We ran rev-vdW-DF2 on TeO₂ [C2] and found that its ⟨dNN⟩ (Te site, 2-fold coordination) is 1.937 Å. When C₆H₄Br₂O₂Te [Pc] is calculated with HSE06+D3, the ⟨dNN⟩ (Te site, 2-fold coordination) is 2.056 Å.